Computed values

[DFT-PBEsol] magnesium cadmium zinc telluride MgCdZn2Te4 (space group Cm), (010) surface plane, d_slab = 8.8 Å: conduction band minimum below the vacuum level = 3.5 eV